DFT results

* rock-salt GaAs [Fm-3m]: r²SCAN ΔHf -0.04 eV atom⁻¹ [experimental value: GaAs (F-43m): formation enthalpy -71 kJ/mol, or -0.368 eV/atom (298 K)]
* potassium lithium selenide KLiSe [P-6m2]: WC bulk modulus B0 24 GPa
* Cu2GeTe3 [Imm2], (010) plane strained biaxially by -1%: PBEsol+D3(BJ) DOS within ~0.2 eV of EF 0.179 states/eV per atom
* Nb3Co2Al3 [P-62m]: r²SCAN (remark: without LO-TO splitting) highest phonon wavenumber at q = 0 (without LO–TO splitting) 333 cm-1
* lead hafnium oxide PbHfO3 [Ima2]: PBEsol wavenumber of the lowest-lying optical phonon at the Brillouin zone centre (negative if imaginary) 52.28 cm-1
* intermetallic PtCu [Pmma]: PBEsol ΔHf -0.09 eV atom⁻¹
* SiC [P3m1], under uniaxial strain of +3% in the [11-20] direction: PBEsol theoretical minimum direct band gap 2.688 eV [experimental value: unstrained SiC (cubic, F-43m): smallest direct gap 6.0 eV (300 K)]
* intermetallic Ir2PdGa3 [P4/mmm]: AM05 theoretical band gap 0.00 eV
* intermetallic W2RhNi [Pmm2]: HISS DOS within ~0.2 eV of EF 0.465 states/eV per atom, mean Fermi velocity ⟨vF⟩ 5.933 10⁵ m/s
* TiTaNbC3 [P-3m1]: HSE06 cell volume per atom 10.7 Å3/atom
* iridium carbide Ir2C [Pnnm]: MACE-MPA-0 (machine-learned potential) wavenumber of the lowest-lying optical phonon at the Brillouin zone centre (negative if imaginary) -48.02 cm-1
* Ir5In [P-62m]: optB86b-vdW DOS within ~0.2 eV of EF 0.977 states/eV per atom
* ordered Hf0.25Zr0.75C [Pm-3m]: r²SCAN ΔHf -1.08 eV atom⁻¹
* ordered Sc0.2In0.4Ga0.4N [Imm2]: PET-MAD-S 1.6+D3(BJ) (machine-learned potential) bulk modulus B0 158 GPa
* Ga2CdSiO6 [R3]: optB88-vdW cell volume per atom 10.4 Å3/atom
* intermetallic Ba2MgRh [R3m]: MACE-MPA-0 (machine-learned potential) Hill-averaged shear modulus GH 4.53 GPa, E_VRH 12.04 GPa, second-order elastic constant C11 31.88 GPa, second-order elastic constant C12 25.45 GPa, second-order elastic constant C13 1.68 GPa, second-order elastic constant C33 11.35 GPa